Simulation summary

r²SCAN+rVV10//rev-vdW-DF2 predicts that RhH(CO)3 on Rh(111) (remark: the same calculation in rev-vdW-DF2 missed its lab check; the slab's lower magnetic state isn't used) has a formation energy (against Rh(s), CH4(g), H2O(g) and H2(g)) of 3.51 eV.
HSE06 (relaxed in HSE06) predicts that interstitial molecular O2 in amorphous In-Ga-Zn-O with In:Ga:Zn of 5:1:3 (at a site beside a void where it rests at charge 0 as a triplet O2 molecule, with O bonded to Zn at 2.40 Å, In at 2.62 Å, and O bonded to no metal, Fermi level at the conduction band minimum, against O2 gas) (remark: a learned potential made the glass; not checked against measurements, and a related check on crystals missed; without dispersion; one site in one model) has a formation energy (charge 0) of 1.55 eV, a formation energy (charge -1) of 1.03 eV and a formation energy (charge -2) of 0.61 eV.
HSE gives the F dopant at the O site of amorphous In-Zn-O with cation ratio In:Zn = 2:1 (at an O site originally bonded to Zn at 1.89 Å, Zn at 1.98 Å, In at 2.15 Å, In at 2.18 Å, Fermi level at the conduction band minimum, against ½F2 and ½O2) (remark: a learned potential made the glass; not checked against measurements; one site in one model) a formation energy (charge +1) of -1.10 eV and a formation energy (charge -1) of 1.21 eV.
r²SCAN+rVV10//rev-vdW-DF2 gives CH3C(CH)CH on Mo(110) (remark: the same calculation in rev-vdW-DF2 missed its lab check) a formation energy (against CH4(g) and H2(g)) of 2.39 eV.
rev-vdW-DF2 predicts that SiH2N(C(CH3)(NCH3))(CH3) on Co(0001) (remark: this method missed its lab check) has a formation energy (against CH4(g), NH3(g), SiH4(g) and H2(g)) of 1.81 eV.
optB88-vdW//rev-vdW-DF2 predicts that CH2CCHC on Ru(10-15) (remark: the same calculation in rev-vdW-DF2 missed its lab check) has a formation energy (against CH4(g) and H2(g)) of 3.10 eV.
r²SCAN predicts that a near-interface carbon interstitial in SiO2/4H-SiC(11-20) (0.9 Å into the amorphous SiO2 from interface 1, bonded to 1 C + 1 O at charge +2, bonded to 1 O at charge -2, Fermi level at the VBM of 4H-SiC, against graphite) (remark: one site in one model; includes a wider rearrangement of the stack; the defect moves or rebonds away from this site; not converged with the cell's size; its depth differs with its charge; not checked against measurements) has a formation energy (charge -1) of 4.25 eV and a formation energy (charge -2) of 6.48 eV.
r²SCAN predicts that N on O's site in amorphous Ga-Zn oxide (Ga:Zn = 1:5) (at an O site originally bonded to Ga at 1.82 Å, Ga at 1.84 Å, Zn at 1.98 Å, Fermi level at the conduction band minimum, against ½N2 and ½O2) (remark: a learned potential made the glass; not checked against measurements, and a related check on crystals missed; one site in one model; the holes would rather be in the valence band) has a formation energy (charge +1) of 6.79 eV.
RPBE//rev-vdW-DF2 predicts that iPr-amd adsorbed on Ni-terminated δ-Ni2Si(100) (axes b < a < c) (iPr-amd: N,N'-diisopropylacetamidinate) (remark: the same calculation in rev-vdW-DF2 missed its lab check) has a formation energy (against CH4(g), NH3(g) and H2(g)) of 8.36 eV.
optB88-vdW//rev-vdW-DF2 gives CH3NH adsorbed on IrAl(110) exposing both Al and Ir atoms (remark: the same calculation in rev-vdW-DF2 missed its lab check) a formation energy (against CH4(g), NH3(g) and H2(g)) of 0.33 eV.
optB88-vdW//rev-vdW-DF2 gives atomic H adsorbed on Al-terminated RuAl(100) precovered with 1.9 tmm per nm² (1.07 nm² cell, tmm: trimethylenemethane) (remark: the same calculation in rev-vdW-DF2 missed its lab check on clean surfaces) a formation energy (against H2(g)) of -0.24 eV and a change in adsorption energy from the clean surface (positive if weaker) of 0.00 eV.
optB88-vdW//rev-vdW-DF2 gives CH3CNCH2 adsorbed on RhAl(110) exposing both Al and Rh atoms (remark: the same calculation in rev-vdW-DF2 missed its lab check) a formation energy (against CH4(g), NH3(g) and H2(g)) of 3.40 eV.
optB88-vdW//rev-vdW-DF2 gives Al(C2H5)3I/Al3Ta(110) (Al-terminated) (remark: the same calculation in rev-vdW-DF2 missed its lab check) a formation energy (against Al(s), CH4(g), HI(g) and H2(g)) of 1.27 eV.
HISS gives interstitial F in amorphous InGaZnO4 of low density (5.24 g/cm³) (at a site where it rests at charge -1 as a fluoride ion, with F bonded to In at 2.27 Å, In at 2.29 Å, In at 2.32 Å, Fermi level at the conduction band minimum, against ½F2) (remark: a learned potential made the glass; not checked against measurements; one site in one model) a formation energy (charge -1) of -3.78 eV.
DD-PBE0 gives F on O's site in amorphous In-Ga-Zn oxide (In:Ga:Zn = 1:4:1) (at an O site originally bonded to Ga at 1.88 Å, Ga at 1.89 Å, Ga at 2.00 Å, Fermi level at the conduction band minimum, against ½F2 and ½O2) (remark: a learned potential made the glass; not checked against measurements; one site in one model; may include the glass's own relaxation; the ion has left its site, so it's more like an interstitial near a neutral vacancy; includes a lasting rearrangement of the glass) a formation energy (charge -1) of 0.06 eV.
HISS gives self-trapped holes (a peroxide at charge +2) in amorphous In-Ga-Zn oxide (In:Ga:Zn = 3:1:1) (on atoms within a few Å of an O site at the top of the valence band, originally bonded to Zn at 1.98 Å, Ga at 2.01 Å, In at 2.14 Å, In at 2.27 Å, Fermi level at the conduction band minimum, against the perfect film) (remark: a learned potential made the glass; not checked against measurements, and a related check on crystals missed; a single hole may be bound too weakly; one site in one model) a formation energy (charge +1) of 2.33 eV.
HSE06+D3(BJ) gives interstitial H near the interface of amorphous HfO2 on monolayer WSe2 (0.4 Å into the monolayer WSe2 from interface 1, bonded to 1 O at charge +1, bonded to 1 Hf at charge -1, Fermi level at the VBM of monolayer WSe2, against H2 molecules) (remark: one site in one model; its depth differs with its charge; not checked against measurements) a formation energy (charge +1) of -0.88 eV and a formation energy (charge -1) of 1.77 eV.
HSE gives interstitial molecular O2 in amorphous In-Ga-Zn-O with In:Ga:Zn of 1:3:2 (at a site beside a void where it rests at charge 0 as a triplet O2 molecule, with O bonded to no metal, and O bonded to no metal, Fermi level at the conduction band minimum, against O2 gas) (remark: a learned potential made the glass; not checked against measurements, and a related check on crystals missed; without dispersion; one site in one model) a formation energy (charge 0) of 1.19 eV, a formation energy (charge -1) of 0.11 eV and a formation energy (charge -2) of -0.77 eV.
r²SCAN+rVV10//rev-vdW-DF2 predicts that surface-bound SiI2CH3 on silicon-terminated tetragonal MoSi2(112) (remark: the same calculation in rev-vdW-DF2 missed its lab check) has a formation energy (against CH4(g), SiH4(g), HI(g) and H2(g)) of -2.73 eV.
optB88-vdW//rev-vdW-DF2 predicts that CH2C(O)CHCC adsorbed on Si-terminated CoSi2(111) (remark: the same calculation in rev-vdW-DF2 missed its lab check) has a formation energy (against CH4(g), H2O(g) and H2(g)) of 6.46 eV.
rev-vdW-DF2 predicts that AlFI3 adsorbate on Al-terminated γ-TiAl (110) (remark: this method missed its lab check) has a formation energy (against Al(s), HF(g), HI(g) and H2(g)) of -6.18 eV.
HSE gives the N dopant at the O site of amorphous Ga-Zn-O with cation ratio Ga:Zn = 2:1 (at an O site originally bonded to Ga at 1.82 Å, Ga at 1.84 Å, Zn at 1.95 Å, Fermi level at the conduction band minimum, against ½N2 and ½O2) (remark: a learned potential made the glass; not checked against measurements, and a related check on crystals missed; a single hole may be bound too weakly; one site in one model) a formation energy (charge 0) of 4.60 eV.
DD-PBE0 predicts that amorphous Ga-Zn-O (Ga:Zn = 1:1) containing one interstitial O2 molecule (at a site beside a void where it rests at charge 0 as a triplet O2 molecule, with O bonded to no metal, and O bonded to no metal, Fermi level at the conduction band minimum, against O2 gas) (remark: a learned potential made the glass; not checked against measurements, and a related check on crystals missed; without dispersion; one site in one model) has a formation energy (charge 0) of 0.77 eV, a formation energy (charge -1) of -0.77 eV and a formation energy (charge -2) of -2.24 eV.
HSE06 (relaxed in HSE06) gives the Cl dopant at the O site of amorphous In-Ga-O with cation ratio In:Ga = 1:2 (at an O site originally bonded to Ga at 1.82 Å, In at 2.10 Å, In at 2.21 Å, Fermi level at the conduction band minimum, against ½Cl2 and ½O2) (remark: a learned potential made the glass; not checked against measurements; one site in one model; includes a lasting rearrangement of the glass) a formation energy (charge -1) of 2.51 eV.
HSE gives V_O near the a-HfO2/a-In2O3 interface (0.5 Å into the amorphous In2O3 from interface 2, at a site bonded to 1 Hf + 2 In, Fermi level at the VBM of amorphous In2O3, against O2 molecules) (remark: one site in one model; a nearby site is lower; a lower state of another sort isn't counted; not converged with the cell's size; a lower structure may be missing; not checked against measurements) a formation energy (charge +2) of -2.07 eV.
HSE predicts that the N_O defect in a-In-Ga-Zn-O with a cation ratio of In:Ga:Zn = 1:2:1 (mean over 3 sites with 3 Ga + 1 Zn around the defect's anion, Fermi level at the conduction band minimum, against ½N2 and ½O2) (remark: a learned potential made the glass; not checked against measurements, and a related check on crystals missed) has a formation energy (charge -1) of 3.57 eV.
HISS gives interstitial Cl in a non-crystalline In-Ga-Zn mixed oxide (In:Ga:Zn = 1:3:6 by moles of metal) (at a site where it rests at charge -1 as a chloride ion, with Cl bonded to Zn at 2.28 Å, Zn at 2.34 Å, Fermi level at the conduction band minimum, against ½Cl2) (remark: a learned potential made the glass; not checked against measurements; one site in one model) a formation energy (charge -1) of -1.42 eV.
optB88-vdW//rev-vdW-DF2 predicts that Pt(MeCp) adsorbed on Pt(111) (remark: the same calculation in rev-vdW-DF2 missed its lab check) has a formation energy (against Pt(s), CH4(g) and H2(g)) of 5.32 eV.
r²SCAN+rVV10//rev-vdW-DF2 predicts that Al(N(CH3)2)(iPr-amd) adsorbed on Al/Co-terminated CoAl(110) (iPr-amd: N,N'-diisopropylacetamidinate) (remark: the same calculation in rev-vdW-DF2 missed its lab check; the slab's lower magnetic state isn't used) has a formation energy (against Al(s), CH4(g), NH3(g) and H2(g)) of 5.71 eV.
rev-vdW-DF2 gives CHNH2/TaSi2(10-12) (Si-terminated) (remark: this method missed its lab check; the surface itself rearranges) a formation energy (against CH4(g), NH3(g) and H2(g)) of 0.79 eV.
DD-PBE0 gives N on O's site in amorphous In-Zn oxide (In:Zn = 5:1) (mean over sites, Fermi level at the conduction band minimum, against ½N2 and ½O2) (remark: a learned potential made the glass; not checked against measurements, and a related check on crystals missed) a formation energy (charge +1) of 5.03 eV and a formation energy (charge -1) of 4.24 eV.
optB88-vdW//rev-vdW-DF2 gives CH3N(CH3)NH adsorbed on the N termination of epsilon-TaN(10-11) (remark: the same calculation in rev-vdW-DF2 missed its lab check) a formation energy (against CH4(g), NH3(g) and H2(g)) of 0.75 eV.